[r2SCAN] additional F atom in a-Ir45Ta55, averaged over structural models (remark: not checked against measurements; the search's rougher settings may have chosen the wrong site or path; an unconverged hop may be higher; a learned potential made the glass): zero-point correction to the activation energy of permeation (from F2 gas) = 0.02 eV
[PBE0-D3(BJ) on r2SCAN+rVV10 geometries] non-crystalline Sc2O3, one Kr atom, at one cell's bottleneck, in a ring of 5 Sc and 5 O atoms, centred 1.16 Å from the nearest atom of the undisturbed glass, closest contact Kr to O 2.52 Å (remark: not checked against measurements; a learned potential made the glass; bonds of the glass change; a lower path may be missing): barrier to permeation (highest point of the easiest path through the glass, relative to the free gas) = 5.12 eV, barrier to diffusion (highest point of the easiest path through the glass, relative to the lowest site) = 3.93 eV
[HSE06] an O vacancy near the interface of amorphous ZrO2 on amorphous SiO2, 3.0 Å into the amorphous ZrO2 from interface 2, at a site bonded to 4 Zr (remark: one site in one model; the glass itself may hold the carrier; a lower structure may be missing; this method missed its lab check; includes rebonding): mass-weighted displacement ΔQ between the charge states (+2/0) = 12.9 amu^½ Å
[LAK on r2SCAN geometries] amorphous In-Zn oxide (In:Zn = 5:1), O atom (bonded to 3 In and 1 Zn; 3.18 Å from the defect) at interstitial H (charge -1; as H on metal; nearest metals In at 1.9 Å, In at 2.0 Å, Zn at 2.7 Å, In at 2.9 Å and In at 3.5 Å) (remark: such values missed their lab check; a learned potential made the glass; usually not the lowest form at this charge; includes a lasting rearrangement of the glass): quadrupole coupling C_Q of ¹⁷O = -1.66 MHz
[TASK] V_Si near the SiO2/Si0.75Ge0.25(110) interface (Si0.75Ge0.25 pseudomorphic to Si), 6.5 Å deep in Si0.75Ge0.25 from interface 2, site coordinated by 2 Ge and 2 Si (remark: one site in one model; a nearby site is lower; a lower state of another sort isn't counted; the same calculation in HSE06 missed its lab check): effective correlation energy U (charge -1) = 0.43 eV
[RPBE ΔSCF on r2SCAN+rVV10 geometries] clean c-TaN(100) with a distorted structure, C atom (bonded to 2 H, C and Ga, and to Ta of the surface) of intact adsorbed GaEt3, adsorbed at an areal density of 0.65/nm² (remark: its lab check passed, but had no case like this; the thin slab distorts; the surface is metastable, as it has a lower form; the slab is probably too thin, so it may be 0.4 eV off): core-level C 1s binding energy (from the Fermi level, calibrated to one measured line) = 284.58 eV
[r2SCAN+rVV10] α-cristobalite SiO2(101) with 4.9 single silanols per nm², band of the Si-O stretch of OH bonded to Si (mixed with the motion of the slab's own bonds; 3 modes per cell) at the reacting site after the step O-H* + SiMe3(NMe2) → O-SiMe3* + HNMe2, 1.6 nm² cell (remark: not checked against measurements; the product may have lower forms): infrared intensity (per cell, field normal to the surface) = 52 km/mol
[optB86b-vdW on r2SCAN geometries] VN [P-6m2], Cr migration by the vacancy mechanism, on V's site, paired with a vacancy of V, rich limits set by the pure elements or spontaneous vacancies, ignoring other compounds (remark: the same calculation in r2SCAN missed its lab check; diffusion in real samples may be far faster): activation energy of diffusion with equilibrium vacancies (V-rich) = 7.43 eV, activation energy of diffusion with equilibrium vacancies (N-rich) = 4.70 eV
[r2SCAN molecular dynamics] BN, N PKA, hexagonal BN structure, bonded to 3 B, 192-atom cell at 0 K, at r2SCAN+rVV10's lattice, kicked about 3° off [11-20], 33° from pointing at a bonded neighbour, on a line that passes 0.1 Å from the N atom 2.5 Å ahead: farthest excursion of the struck atom (after a recoil of 35.7 eV) = 3.31 Å
[rev-vdW-DF2 on r2SCAN+rVV10 geometries] non-crystalline GeSe2, reaction Ge-Se + H2O → Ge-OH + H-Se of one molecule with one Ge-Se bond, representative scissile bond of 2.4 Å, attacked Ge center 4-fold coordinated by Se, departing Se 2-fold by Ge with a bond angle of 101° (remark: barely checked against measurements; a learned potential made the glass; probably about 0.2 eV too low, to judge by coupled cluster on molecules; the highest of 2 saddles): transition-state energy (relative to the free gas and the empty glass) = 1.02 eV, activation barrier (from the molecule's lowest state beside the bond) = 1.38 eV
[DD-PBE0 on HSE06 geometries] diamond (C), Si-vacancy complex, charge +1, spin 1/2, about C2h symmetry, nucleus: C with 4 C at 1.53 to 1.54 Å, 2.46 Å from the atom with the most spin, mean of 4 alike: isotropic ¹³C hyperfine coupling a = 6.74 MHz, axial ¹³C hyperfine coupling b (A∥ = a + 2b) = 2.76 MHz, net spin on the atom (in its Voronoi cell) = 0.017 electrons
[harmonic transition-state theory on rev-vdW-DF2] the reaction SiH2Cl2* → SiHCl2* + H* on Si-terminated NbSi2(10-12) precovered with 13.7 Si per nm², 1.53 nm² cell (remark: this method missed its lab check on clean surfaces' barriers; the layer has a lower arrangement that the search missed; the surface itself rearranges): log10 of the forward rate constant in s⁻¹ (200 °C) = 6.2, log10 of the forward rate constant in s⁻¹ (300 °C) = 7.2, log10 of the forward rate constant in s⁻¹ (400 °C) = 7.8, log10 of the reaction probability per collision from the gas (300 °C) = -4.9
[r2SCAN] O2Ti [P4_2/mnm], (101) face, rutile-type structure, 17.4 Å slab, cut between atomic planes 0.97 Å apart, with O outermost on both sides, reconstructed in a cell of 5.46 × 9.19 Å, for the outermost O atom (remark: may depend on the slab's thickness): Bader charge = -1.03 e, shortest O-Ti distance = 1.778 Å
[r2SCAN] amorphous In-Ga-Zn oxide (In:Ga:Zn = 3:2:1), In atom (bonded to 5 O; 2.54 Å from the defect) at an O vacancy (charge +2; the missing O was bonded to 1 In, 1 Ga and 1 Zn; nearest metals Ga at 2.2 Å, In at 2.5 Å, Zn at 2.6 Å, In at 3.1 Å and Ga at 3.5 Å) (remark: not checked against measurements; a learned potential made the glass; without the cell's charged background, about 0.2 eV higher per unit of positive charge; with the core hole its sign may differ): initial-state In 1s binding-energy shift (relative to its element's mean in the defect-free film) = 0.70 eV, initial-state In 1s binding-energy shift (relative to the same atom without the defect) = 0.56 eV
[r2SCAN] amorphous In-Ga-O with In:Ga = 1:5, Ga atom (with a share of the trapped electrons; neighbours O at 1.86, 1.90 and 1.98 Å; nearest metal Ga at 2.48 Å; 3.52 Å from the defect) at interstitial H (charge -1; as a hydroxyl; nearest metals Ga at 2.4 Å, Ga at 2.5 Å, In at 2.6 Å, Ga at 3.0 Å and Ga at 3.1 Å) (remark: a learned potential made the glass; metals trap two of the electrons, and in HSE06 such forms are almost never as stable as charge +1): gain of s electrons in the atom's sphere (relative to the same atom without the defect) = 0.08
[HISS] interstitial H near the interface of GeO2 on Ge(001), 7.7 Å into the Ge from interface 2, bonded to 2 Ge at charge +1, bonded to 1 Ge at charge -1 (remark: one site in one model; a metastable level in HSE06; its depth differs with its charge; the same calculation in HSE06 missed its lab check): transition level above valence band of Ge (0/-1) = 0.49 eV
[HSE06] HfZrO4 [Pc], C on O's site next to N on O's site, polar orthorhombic phase, Hf and Zr in alternate (001) planes, charge 0, spin 1/2, on the O site with 2 Hf and 2 Zr at a mean 2.19 Å and the O site with 2 Hf and 2 Zr at a mean 2.19 Å, about C1 symmetry, nucleus: C with 1 N at 1.43 Å, 2 Zr at 2.19 to 2.20 Å and 2 Hf at 2.38 to 2.60 Å, part of the defect and with the most spin: isotropic ¹³C hyperfine coupling a = 42.3 MHz, axial ¹³C hyperfine coupling b (A∥ = a + 2b) = 49.9 MHz, net spin on the atom (in its Voronoi cell) = 0.537 electrons, net s spin on the atom (in its PAW sphere) = 0.015 electrons, net p spin on the atom (in its PAW sphere) = 0.269 electrons
[harmonic transition-state theory on optB88-vdW//rev-vdW-DF2] reaction CH3OH* → CH3* + OH* on Ir(111) precovered with 1.9 hfac per nm², 1.61 nm² cell, hfac: hexafluoroacetylacetonate (remark: the same calculation in rev-vdW-DF2 missed its lab check on clean surfaces' barriers; the layer rearranges into a higher form than its reference, and a lower one may exist): log10 of the backward rate constant in s⁻¹ (300 °C, per site at unit coverages) = -3.3
[LAK on r2SCAN geometries] non-crystalline In–Ga–Zn oxide with [In]:[Ga]:[Zn] = 4:2:3, In atom (bonded to 6 O; to 5 O without the defect; 3.67 Å from the defect) at an O vacancy holding two H (charge 0; as two H on metals; the missing O was bonded to 1 In, 1 Ga and 2 Zn; nearest metals Ga at 1.6 Å, Zn at 1.9 Å, In at 2.5 Å, Zn at 2.7 Å and Zn at 3.4 Å) (remark: such values missed their lab check, which had only other elements; a learned potential made the glass): quadrupole coupling C_Q of ¹¹⁵In = 352 MHz
[DD-PBE0 on HSE06 geometries] monoclinic O2Zr [P2_1/c], pair made of a La-on-Zr substitution and an interstitial H atom, charge +1, spin 1/2, about C1 symmetry, nucleus: Zr with 7 O at 2.03 to 2.32 Å, 3.95 Å from the atom with the most spin (remark: a lower, rearranged state exists; the isotropic part is numerically unsure by about 3 MHz; the isotropic part lacks core polarization): isotropic ⁹¹Zr hyperfine coupling a = -7.62 MHz
[PBEsol ΔSCF on HSE06 geometries] SiO2 on 4H-SiC(1-100), O atom (bonded to 1 C at 1.56 Å and 2 Si at 1.71 to 1.76 Å; 1.8 Å from the defect's centre; 0.8 Å into the amorphous SiO2 from the interface) at a Si dangling bond (backed by three C) (charge +1; 0.6 Å into the 4H-SiC from the interface) in a stack (remark: atoms' shifts narrowly missed their lab check; one small model of the interface): core-level O 1s binding-energy shift (relative to the mean line inside the amorphous SiO2 without the defect) = 1.86 eV, initial-state part of the O 1s shift (relative to the mean line inside the amorphous SiO2 without the defect) = 3.16 eV, final-state (screening) part of the O 1s shift (relative to the mean line inside the amorphous SiO2 without the defect) = -1.30 eV
[r2SCAN+rVV10] Al2O3(0001) (α phase, clean surface), etch step PF3(g) → F (on 1 Al) + PF2 (on 1 Al and 1 O), with the surface's Al-O parted (PF3 breaking its P-F bond), 1.37 nm² surface cell (remark: charges from the smooth valence density): Bader charge of the reacting O atom at the transition state = -1.54 e, Bader charge of the reacting Al atom at the transition state = 2.48 e, Bader charge of the reacting P atom at the transition state = 2.21 e, Bader charge of the reacting F atom at the transition state = -0.80 e
[ωB97M-V/SMD//B3LYP-D4] first transition state in the aqueous cleavage of the Si-O bond of Si(CH3)(OH)2-OSiH3 (a cluster model of a low-k organosilicate) by acid hydrolysis with H3O⁺, 6 further explicit waters, etchant at 1 mol/L, associative path; at this point: Si-O forms and H transfer: Si-O Wiberg bond order (bond to the leaving group) = 0.42, intrinsic atomic orbital charge on the central Si = 1.78 e, intrinsic atomic orbital charge on the leaving O = -0.88 e, Si-O Wiberg bond order (forming bond) = 0.41
[DD-r2SCAN + one-dimensional multiphonon theory with HSE06 coupling] c-In2O3, Ca-on-In substitution, 6-fold O-coordinated In site, mean distance 2.18 Å, total magnetic moment 1 μB for q = 0 and 0 μB for q = -1 (remark: the same atoms are lower as another defect; the host also self-traps holes; from an extrapolated curve; near or past the s-wave limit, so it only shows fast capture; such values missed their lab check badly, and real capture can be far faster): direct multiphonon capture cross-section at 300 K (hole capture at charge -1) = 1.8e-13 cm²
[TASK on r2SCAN+rVV10 geometries] RuAl(110)/FE-Hf0.5Zr0.5O2(001) (Pca2_1)/RuAl(110) junction at zero bias (short circuit), 8 cation planes thick, ordered alloy, CsCl-type RuAl strained to fit the film, abrupt single-domain model, polarization counted from cubic fluorite, with 1/2 O removed for each outermost cation at its top interface, at the bottom electrode (remark: the same calculation in r2SCAN+rVV10 missed its lab check; includes any change in the interface's bonding): change in the electron barrier on polarization switching (pointing away from the electrode minus toward it) = -0.11 eV
[RPBE//r2SCAN+rVV10] bare Ag(111) surface, etch step CF4(g) → CF3 (on 1 Ag) + F (on 3 Ag) (CF4 breaking its C-F bond), 1.15 nm² surface cell (remark: not checked against measurements): activation barrier (from the adsorbed state) = 2.09 eV, transition-state energy (relative to the separated reactants) = 2.23 eV, reverse barrier = 0.88 eV, overall barrier (largest rise from any state to a later one) = 2.23 eV
[harmonic transition-state theory on rev-vdW-DF2] reaction Al(N(CH3)2)(iPr-amd)* → Al(iPr-amd)* + N(CH3)2* on Al-terminated Ni2Al3(10-11), iPr-amd: N,N'-diisopropylacetamidinate (remark: this method missed its lab check on barriers): log10 of the forward rate constant in s⁻¹ (200 °C) = 5.2, log10 of the forward rate constant in s⁻¹ (300 °C) = 6.5, log10 of the forward rate constant in s⁻¹ (400 °C) = 7.4, log10 of the backward rate constant in s⁻¹ (300 °C, per site at unit coverages) = 6.0
[LAK on r2SCAN geometries] amorphous Ga-Zn-O with Ga:Zn = 5:1, Ga atom (bonded to 4 O; 3.80 Å from the defect) at an O vacancy holding two H (charge +2; as one H on metal and a hydroxyl; the missing O was bonded to 2 Ga and 1 Zn; nearest metals Ga at 1.8 Å, Ga at 2.1 Å, Zn at 2.5 Å, Ga at 2.9 Å and Ga at 3.1 Å) (remark: such values missed their lab check; a learned potential made the glass): quadrupole coupling C_Q of ⁷¹Ga = -8.0 MHz
[PBEsol on r2SCAN geometries] originally bare β-Si3N4(10-10) where 2 N were replaced by 3 O at 6.0 per nm², recoil ejection of SiO3 from the surface, outward kick normal to the surface on all of SiO3 including shared ligands, 1 Si-O and 3 O-Si bonds to the surface, Si 2.42 Å below the highest atom, A = 1.32 nm², T = 0 K (remark: not checked against measurements): frozen-atom removal energy (to take neutral SiO3 far away with every atom frozen) = 20.24 eV
[r2SCAN+rVV10] Si(110), each top Si atom capped by one H, after adsorption of 9.6 H nm⁻², 1.25 nm² surface cell (remark: a rebuilt layer, which a real surface needn't reach): number of broken back bonds in the cell = 11
[r2SCAN] Cu [Fm-3m], ordered alloy with W substituting for 1 of 16 Cu atoms, neutral Cu15W cell of space group Im-3m, uniaxial tension along [110], other stress components relaxed: transverse strain (perpendicular to the load and to [001], at 1% tensile strain) = 0.2 %, transverse strain (perpendicular to the load and to [001], at 2.5% tensile strain) = 0.5 %, transverse strain (perpendicular to the load and to [001], at 5% tensile strain) = 1.2 %, transverse strain (perpendicular to the load and to [001], at 6.2% tensile strain) = 1.7 %, transverse strain (perpendicular to the load and to [001], at 6.9% tensile strain) = 2.0 %, transverse strain (perpendicular to the load and to [001], at 7.5% tensile strain) = 2.3 %
[RPBE//rev-vdW-DF2] CH3O-precovered (8.6 nm⁻²), Al-terminated Al3Ta(110) with adsorbed Al(CH3)3, surface cell area 1.4 nm² (remark: the same calculation in rev-vdW-DF2 missed its lab check on clean surfaces; an adsorbed state may be short-lived; the layer has a lower arrangement that the search missed; it binds differently on the clean surface): change in adsorption energy from the clean surface (positive if weaker) = 0.49 eV